Formula & System & Method & Remark & H dissociation energy to interstitial H 5.3 Å into a-In$_3$GaZn$_2$O$_8$, E$_F$ at the VBM of a-In$_3$GaZn$_2$O$_8$ [eV] \\
\hline
aluminum substituting for indium together with added hydrogen near the amorphous Al$_2$O$_3$/amorphous In$_3$GaZn$_2$O$_8$ interface & in the amorphous In$_3$GaZn$_2$O$_8$, 6.6 Å away from interface 1 & HSE06 & one site in one model; includes a wider rearrangement of the stack; not checked against measurements & 1.07 \\